DFT results

Task: estimate the r2SCAN+SOC result for a zirconium-for-hafnium substitution (ZrHf) in hafnium digermanide (HfGe2) in P3212, #153 (1/9 substitution) (remark: doubtful: it includes the strain energy of another functional's geometry).
Answer: substitutional energy -0.28 eV

Task: estimate the DFT-PBEsol result for Pb substituting for Pt in NbPt2 in Immm (1 in 18).
Answer: substitutional energy 2.15 eV

Task: estimate the hybrid DFT (HSE06) result for a nickel-for-ruthenium substitution (NiRu) (8-fold site) in Ru2RhCoAl4 intermetallic in R3m, #160 (1/8 substitution).
Answer: substitutional energy -0.02 eV

Task: estimate the DFT (r2SCAN) result for a cadmium-for-gold substitution (CdAu) in BaAu2Sn intermetallic in R-3m, #166 (1/16 substitution).
Answer: substitutional energy 0.44 eV